Simulation summary

We ran r2SCAN+rVV10 on NiRuF6 [R-3] and found that its magnetic energy difference ΔE = E_other − E_FM (lowest-energy other order) is -19.8 meV per magnetic atom.
We ran r2SCAN+U on FeCoCa2O6 [P2_1/c, no. 14] and found that its magnetic energy difference ΔE = E_other − E_FM (lowest-energy other order) is 16.6 meV per magnetic atom.
When V2TeO6 [C2/c] is calculated with r2SCAN+rVV10, the magnetic energy difference ΔE = E_other − E_FM (lowest-energy other order) is 2 meV per magnetic atom.
When KMn3CuP3 [P4/nmm] is calculated with r2SCAN, the magnetic energy difference ΔE = E_other − E_FM (lowest-energy other order) is -353 meV per magnetic atom.
We ran r2SCAN on Fe2OCl4 [P-1] and found that its magnetic energy difference ΔE = E_other − E_FM (lowest-energy other order) is -260 meV per magnetic atom.
We ran PBE on Rh2CoMg [Fm-3m, no. 225] and found that its magnetic energy difference ΔE = E_other − E_FM (lowest-energy other order) is 46.4 meV per magnetic atom.
We ran r2SCAN on CuMnLi2P2 [I-42d, no. 122] and found that its magnetic energy difference ΔE = E_other − E_FM (lowest-energy other order) is 81 meV per magnetic atom.
We ran r2SCAN on Sr3NiH2O3 [P4/mmm] and found that its magnetic energy difference ΔE = E_other − E_FM (lowest-energy other order) is -270 meV per magnetic atom.
We ran r2SCAN+rVV10 on CuCl2 (copper(II) chloride) [C2/c, no. 15] and found that its magnetic energy difference ΔE = E_other − E_FM (lowest-energy other order) is -1.9 meV per magnetic atom.
We ran r2SCAN+U on VMnO4 [Cmmm, no. 65] and found that its magnetic energy difference ΔE = E_other − E_FM (lowest-energy other order) is 10.5 meV per magnetic atom.
When V2NaHSe2 [P4/mmm, no. 123] is calculated with r2SCAN+rVV10, the magnetic energy difference ΔE = E_other − E_FM (lowest-energy other order) is -421 meV per magnetic atom.
We ran r2SCAN on FePO4 [C222] (remark: the magnetic order is undecided) and found that its magnetic energy difference ΔE = E_other − E_FM (lowest-energy other order) is -29 meV per magnetic atom.
When MnSiF6 (manganese fluorosilicate) [P312, no. 149] is calculated with r2SCAN+U, the magnetic energy difference ΔE = E_other − E_FM (lowest-energy other order) is -1 meV per magnetic atom.
When CuSrBa3O5 [Pmmn, no. 59] is calculated with r2SCAN, the magnetic energy difference ΔE = E_other − E_FM (lowest-energy other order) is -58 meV per magnetic atom.
We ran r2SCAN+rVV10 on ScMn3O5H [P-3m1, no. 164] and found that its magnetic energy difference ΔE = E_other − E_FM (lowest-energy other order) is -269 meV per magnetic atom.
When MgMnRh2 [Fm-3m] is calculated with r2SCAN, the magnetic energy difference ΔE = E_other − E_FM (lowest-energy other order) is -147 meV per magnetic atom.
When Cr5Li13O18 [Fdd2, no. 43] is calculated with r2SCAN+U+rVV10 (remark: the magnetic order is undecided), the magnetic energy difference ΔE = E_other − E_FM (lowest-energy other order) is -1 meV per magnetic atom.
We ran r2SCAN on CoB2O4 (cobalt metaborate) [Imm2, no. 44] and found that its magnetic energy difference ΔE = E_other − E_FM (lowest-energy other order) is -35 meV per magnetic atom.
We ran r2SCAN on GdC4 [P2_1/c, no. 14] and found that its magnetic energy difference ΔE = E_other − E_FM (lowest-energy other order) is -23 meV per magnetic atom.
When VFeCaO5 [C2/c, no. 15] is calculated with r2SCAN, the magnetic energy difference ΔE = E_other − E_FM (lowest-energy other order) is -231 meV per magnetic atom.
We ran r2SCAN+rVV10 on AlMnSb2O6 [P-1, no. 2] and found that its magnetic energy difference ΔE = E_other − E_FM (lowest-energy other order) is -10.4 meV per magnetic atom.
When GaMn2La2Ge3 [I-4m2, no. 119] is calculated with r2SCAN, the magnetic energy difference ΔE = E_other − E_FM (lowest-energy other order) is -105 meV per magnetic atom.
When MoF4 (molybdenum tetrafluoride) [Cmmm, no. 65] is calculated with r2SCAN+U, the magnetic energy difference ΔE = E_other − E_FM (lowest-energy other order) is -29 meV per magnetic atom.
When Ti3Fe3Mn2O12 [P1, no. 1] is calculated with r2SCAN+U, the magnetic energy difference ΔE = E_other − E_FM (lowest-energy other order) is -77 meV per magnetic atom.
We ran r2SCAN on Rh7Fe3 [Cmmm, no. 65] and found that its magnetic energy difference ΔE = E_other − E_FM (lowest-energy other order) is -13 meV per magnetic atom.
When Co2Cs2O5 [C2/m, no. 12] is calculated with r2SCAN+U, the magnetic energy difference ΔE = E_other − E_FM (lowest-energy other order) is -466 meV per magnetic atom.
We ran r2SCAN+U on BeMnAlO4 [P21/c] and found that its magnetic energy difference ΔE = E_other − E_FM (lowest-energy other order) is -7 meV per magnetic atom.
We ran r2SCAN+rVV10 on MnCa3O4 [Cmc2_1, no. 36] and found that its magnetic energy difference ΔE = E_other − E_FM (lowest-energy other order) is -101 meV per magnetic atom.
We ran r2SCAN+U on Cs3NiO6 [P1, no. 1] and found that its magnetic energy difference ΔE = E_other − E_FM (lowest-energy other order) is 2 meV per magnetic atom.
We ran r2SCAN+U on Mn2OF2 [Cc, no. 9] and found that its magnetic energy difference ΔE = E_other − E_FM (lowest-energy other order) is -62 meV per magnetic atom.
When VBi2O5 [I4mm, no. 107] is calculated with r2SCAN+rVV10, the magnetic energy difference ΔE = E_other − E_FM (lowest-energy other order) is -31 meV per magnetic atom.
We ran r2SCAN+U+rVV10 on KNiCl3 (potassium nickel trichloride) [Pnma, no. 62] and found that its magnetic energy difference ΔE = E_other − E_FM (lowest-energy other order) is -109.2 meV per magnetic atom.